Computed values

Task: estimate the DFT-PBEsol result for a sheet of SnGeS2.
Answer: mixing energy relative to isostructural GeS and SnS sheets 4.238 meV/atom